Al₃PAsSb [C222], uniaxially strained by -3% along [010], zero transverse strain / r2SCAN+rVV10 / calculated band gap 1.18 eV
TiFeCoAl [F-43m] / DFT-PBEsol / longitudinal speed of sound in a polycrystal 7.593 km/s / transverse speed of sound in a polycrystal 4.473 km/s / elastic Debye temperature 648.4 K
beryllium [P6₃/mmc], strained +5.4% in shear between [0001] and [112̄0] / DFT (r2SCAN) / density of states within about 0.2 eV of the Fermi level 0.067 states/eV per atom / Drude plasma energy (mean over directions) 6.005 eV / resistivity times mean free path, ρλ (mean over directions) 18.39 10⁻¹⁶ Ω m² / energy relative to the unstrained cell 12.98 meV/atom / shear stress 9.606 GPa
KNaCu2Se2 [P-3m1], -2% biaxial strain in the (0001) plane / r2SCANh / calculated smallest direct gap 1.216 eV